First-principles data

* clean Ir(111), S atom (in OS; bonded to O, and to 2 Ir of the surface) of reacted SOCl2 (split into OS (on Ir) and 2 × Cl (on Ir)), coverage 0.98 per nm²: r2SCAN on r2SCAN+rVV10 geometries (remark: other products may be lower) ground-state Bader charge of S 0.68 e, q_Bader(S) with the core hole (hole charge included) 0.36 e, adsorbate Bader electron gain in the core-hole state (overstates charge transfer) 1.04